DFT results

According to hybrid DFT (HSE06), a vacancy of O in InGaZnO4 (space group P2/m) (Ga and Zn ordered in rows, charge +1, spin 1/2, on the O site with 3 In and 1 Zn at a mean 2.12 Å, about Cs symmetry, nucleus: Zn with 4 O at 1.92 to 2.15 Å, 3.78 Å from the atom with the most spin) (remark: this charge is never the stable one) has a quadrupole coupling constant of ⁶⁷Zn of 32.1 MHz, an electric field gradient asymmetry parameter of 0.00, an atomic spin population (Voronoi partitioning) of 0.093 electrons, a site-projected net spin of s character (PAW sphere) of 0.003 electrons, a spin-up minus spin-down p occupation in the atom's PAW sphere of 0.005 electrons and an atomic d spin population ρ_d (PAW sphere) of 0.007 electrons.

At the DFT (r2SCAN) level, an O atom (bonded to 2 In and 2 Zn; 2.76 Å from the defect) at interstitial H (charge -1; as H on metal; nearest metals Zn at 1.7 Å, Zn at 1.8 Å, Zn at 2.8 Å, Zn at 3.1 Å and In at 3.5 Å) in amorphous InZnO_x (In/Zn = 1/1) (remark: not checked against measurements; a learned potential made the glass; usually not the lowest form at this charge; without the cell's charged background, about 0.2 eV higher per unit of positive charge; with the core hole its sign may differ) shows a ΔE_B(O 1s, initial state) with respect to the pristine-film O average of -0.16 eV and an initial-state O 1s core-level shift (CLS) from the same atom's binding energy in the pristine structure of 0.04 eV.

According to HSE06 on r²SCAN geometries, an O atom (bonded to 1 In, 1 Ga and 2 Zn; 3.35 Å from the defect) at interstitial H (charge -1; as a hydroxyl; nearest metals Zn at 2.4 Å, Ga at 2.4 Å, Ga at 2.5 Å, Ga at 2.7 Å and In at 2.9 Å) in amorphous In-Ga-Zn oxide (In:Ga:Zn = 3:2:1) (remark: such values missed their lab check; a learned potential made the glass; metals trap two of the electrons, and in HSE06 such forms are almost never as stable as charge +1; includes a lasting rearrangement of the glass) has a C_Q (e²qQ/h) of ¹⁷O of 3.01 MHz.

According to RPBE on r²SCAN geometries, tantalum diffusing by the vacancy mechanism in cubic trinickel silicide (space group Pm-3m, No. 221) (on the Ni sublattice, in a pair with one Ni vacancy) (remark: the same calculation in r2SCAN missed its lab check; an upper bound) has an E_a for diffusion at constant c_v of 0.60 eV.

According to HISS, a Ge dangling bond (backed by two Ge and one O) near the interface of GeO2 on Ge(001) (0.9 Å into the Ge from interface 1, total charge 0, reaction: among the atoms of Ge-H + HCl, a step that breaks Ge-H and O-H and forms Ge-Cl and H-H) (remark: one path at one site in one model; not checked against measurements) has an energy of the initial state with respect to a lone neutral passivated site and a free HCl molecule of 0.69 eV.

According to DFT (r2SCAN), tin diffusing by the vacancy mechanism in trigonal tantalum hemicarbide (space group P-3m1, No. 164) (on the Ta sublattice, in a pair with one Ta vacancy) has a local magnetic moment on Sn in the most stable configuration of 0 μ_B, a relaxation volume Ω_rel of the lowest-energy state of 2.0 Å^3, a shortest Sn–Ta interatomic distance in the most stable configuration of 2.76 Å and a shortest Sn–C interatomic distance in the most stable configuration of 2.98 Å.

According to hybrid DFT (HSE06), the aluminum–nitrogen complex (Al_In–N_O) in bixbyite indium oxide (charge +2, spin 1/2, on the In site with 6 O at a mean 2.19 Å, about C1 symmetry, nucleus: In with 5 O at 2.16 to 2.19 Å and 1 N at 2.53 Å, 2.53 Å from the atom with the most spin) (remark: the isotropic part lacks core polarization) has an isotropic hyperfine coupling constant a_iso for ¹¹⁵In of -74.4 MHz and a ¹¹⁵In anisotropic HF coupling A_aniso (A∥ = A_iso + 2A_aniso) of -1.93 MHz.

According to HSE06 ΔSCF, an O atom (bonded to 3 Zr at 2.04 to 2.48 Å; 2.4 Å from the defect's centre; 3.7 Å into the amorphous Hf0.5Zr0.5O2 from the SiO2/Hf0.5Zr0.5O2 interface nearest the channel's lower face) at an O vacancy (charge 0; 2.8 Å into the amorphous Hf0.5Zr0.5O2 from the SiO2/Hf0.5Zr0.5O2 interface nearest the channel's lower face) in a stack of (001) silicon with Hf0.5Zr0.5O2 over an interlayer of SiO2 (remark: atoms' shifts narrowly missed their lab check; one small model of the interface) has an O 1s binding energy shift with respect to the same atom without the defect of -0.06 eV.

According to HSE06 ΔSCF on r²SCAN+rVV10 geometries, an Al atom (bonded to 3 Cl, and to 2 O of the surface) of intact adsorbed AlCl3 on hydroxylated monoclinic ZrO2(-111) surface (4.5 bridging OH/nm²) (surface concentration Γ = 0.75 nm⁻²) (remark: not checked against measurements; a bond of the surface opens) has an Al 2p3/2 CLS relative to Al coordinated to 3 Cl in an isolated AlCl3 molecule of -3.37 eV.

According to r²SCAN+rVV10, F-bearing a-Al2O3 in a rearranged geometry after 1:2 exchange of O for F at 5.4 O sites/nm² (1.11 nm² supercell) (remark: a rebuilt layer, which a real surface needn't reach; one patch of a glass that a learned potential made) has a mean net Bader charge before modification, lifted surface Al atoms bonded to 1 added F atoms of 2.62 e, a post-modification mean Bader charge, lifted surface Al bonded to 1 added F of 2.63 e, a mean length of the intact back bonds to F, O before the modification (lifted surface Al bonded to 1 F of the added atoms) of 1.851 Å and a mean length of the intact back bonds to F, O after the modification (lifted surface Al bonded to 1 F of the added atoms) of 1.826 Å.

At the HSE06-D3(BJ) on r²SCAN+rVV10 geometries level, one H atom on free-standing pristine monolayer 1H-MoS2 (remark: r2SCAN+rVV10 missed the one such barrier measured; the atom probably desorbs more easily than it passes; partly strain, at r2SCAN+rVV10's lattice constant) shows a ΔE‡ for passage through the sheet (from the landing site) of 0.95 eV.

At the DFT (r2SCAN) level, substitutional iron on the silicon site in orthorhombic disilicon dinitride oxide (space group Cmc21, No. 36) (spin magnetic moments of 4 and 5 μB in charge states 0 and -1, respectively) shows a mass-weighted displacement ΔQ between charge states 0 and -1 of 1.55 amu^½ Å and a peak atomic displacement for the 0/-1 charge-state pair of 0.18 Å.

According to hybrid DFT (HSE06), F on O's site next to F on O's site in alpha-quartz GeO2 (space group P3121) (charge -1, spin 1/2, about C1 symmetry, nucleus: O with 2 Ge at 1.72 to 1.81 Å, 3.96 Å from the atom with the most spin) (remark: this charge is never the stable one) has a spin-up minus spin-down p occupation in the atom's PAW sphere of 0.040 electrons.

At the rev-vdW-DF2 level, the reaction Ti(N(CH3)2)3(Cp)* → Ti(cyclo[CCHCHCHCH])(N(CH3)2)3* + H* on Si-terminated C54-TiSi2(111) precovered with 8.8 Si per nm² (1.82 nm² cell) (remark: this method missed its lab check on clean surfaces' barriers; the search may have missed a lower arrangement of the layer; the barrier may be too low, as DFT didn't follow the whole path; the clean surface was searched harder than the layer) shows a coverage-induced shift of the transition-state energy from its clean-surface value, both relative to the gas phase of -0.16 eV.

At the DFT (r2SCAN) level, a Ga atom (bonded to 4 O; 3.20 Å from the defect) at an O vacancy holding two H (charge +2; as one H on metal and a hydroxyl; the missing O was bonded to 2 Ga and 1 Zn; nearest metals Zn at 1.7 Å, Ga at 1.8 Å, Ga at 3.0 Å, Ga at 3.1 Å and Ga at 3.6 Å) in amorphous GaZnO_x (Ga/Zn = 1/1) (remark: such values missed their lab check; a learned potential made the glass; includes a lasting rearrangement of the glass) shows a gallium-71 quadrupolar coupling C_Q of -9.4 MHz and a quadrupolar asymmetry parameter η_Q of 0.85.

At the r²SCAN ΔSCF level, a Ga atom (neighbours O at 1.82, 1.84, 1.84 and 1.90 Å; nearest metal Zn at 3.05 Å) in amorphous Ga-Zn oxide (Ga:Zn = 2:1) (defect-free, quenched sample 3) (remark: not checked against measurements; a learned potential made the glass) shows a Ga 2p core-level shift (CLS) from the mean Ga binding energy in the pristine film of 0.03 eV.

At the DFT (r2SCAN) level, a vacancy of Te in zinc-blende CdTe (space group F-43m) (charge +2, atom: Te with 4 Cd at 2.76 to 2.88 Å, 4.7 Å from the defect) shows a Te Bader charge q (ground state) of -0.58 e and a change in Te Bader charge relative to the perfect crystal of 0.02 e.

At the PBEsol on HSE06 geometries level, Fe on La's site in hexagonal La2O3 (space group P-3m1) (charge +2, spin 7/2, about Cs symmetry, nucleus: La with 8 O at 2.35 to 2.85 Å, 4.2 Å from the atom with the most spin) (remark: hardly checked against measurements for such a metal; not a gapped ground state in this method; the isotropic part lacks core polarization) shows an isotropic HFCC for lanthanum-139 of -2.51 MHz and a b(¹³⁹La) (A∥ = a_iso + 2b) of -0.04 MHz.

At the ωB97M-V/SMD//B3LYP-D4 level, Si-Ge bond breaking by OH⁻(aq) in SiGe modeled as a Si(SiH3)2(OH)-GeH3 cluster (3 additional explicit water molecules, 1 M etchant, associative mechanism) (remark: this method missed its lab check; ωB97M-V's barriers for Ge and SiGe are far above those from measured etch rates) shows a maximum Gibbs energy rise from the reactants or any minimum to a later transition state at 25 °C of 48.5 kJ mol⁻¹, a log10 of the pseudo-first-order Eyring rate constant per bond in s⁻¹ at 25 °C and 1 mol/L etchant of 4.3 and a log10 of the dilute-limit bimolecular TST rate constant per bond in M⁻¹ s⁻¹ at 25 °C of 7.3.

According to r²SCAN+rVV10//rev-vdW-DF2, HCOOH* → COOH* + H* on Mo(321) precovered with 1.2 C6H6/nm² (supercell area of 1.67 nm²) (remark: the same calculation in rev-vdW-DF2 missed its lab check on clean surfaces' barriers; the clean surface's cell may differ in width) has a coverage-induced shift of the transition-state energy from its clean-surface value, both relative to the gas phase of -0.05 eV.

According to r²SCAN+rVV10, substitutional phosphorus on the sulfur site in triclinic Ge4SeS3 (space group P-1, No. 2) (chemically ordered alloy, 2i site, 3 Ge neighbors, mean bond length 2.44 Å) has a nearest-neighbour P–Ge distance, charge state 0 of 2.41 Å, a Δr(P) from the lattice site, q = 0 of 0.14 Å, a nearest-neighbour P–Ge distance, charge state -1 of 2.43 Å and a Δr(P) from the lattice site, q = -1 of 0.14 Å.

According to ωB97M-V/SMD//B3LYP-D4 with no outer waters, aqueous-phase [Co(C6H15NO3)(H2O)2]2+ (distorted octahedral, quartet, ligand bound by 3 alcohol OH and 1 amine N, protonated at coordinated alcohol O ×3; ligand, in any protonation state: triethanolamine) has a q_IAO(Co) of 1.40 e, an intrinsic atomic orbital charge on the triethanolamine ligand of 0.43 e, a mean q_IAO per H₂O ligand of 0.09 e, an intrinsic atomic orbital (IAO) charge of the most positive hydrogen of 0.438 e and a spin density condensed to the cobalt atom of 2.78.

At the r²SCAN+rVV10//rev-vdW-DF2 level, CH3CH2OH* → CH3CH2O* + H* on Ru(0001) precovered with 2.0 CH2CHCHCH2/nm² (supercell area of 1.02 nm²) (remark: the same calculation in rev-vdW-DF2 missed its lab check on clean surfaces' barriers; it binds differently on the clean surface) shows a coverage-induced shift of the transition-state energy from its clean-surface value, both relative to the gas phase of 0.07 eV.

At the r²SCAN ΔSCF on HSE06 geometries level, a Si atom (bonded to 1 O at 1.62 Å and 3 Si at 2.32 to 2.34 Å; bonded to the added O; 3.2 Å into the Si from the interface) at interstitial O (charge 0; 2.0 Å into the Si from the interface) in a stack of SiO2-covered Si(110) (remark: atoms' shifts narrowly missed their lab check; one small model of the interface; the frozen core made Si's shifts 12% too large in test molecules) shows a Si 2p core-level shift relative to the mean binding energy inside defect-free Si of 0.72 eV.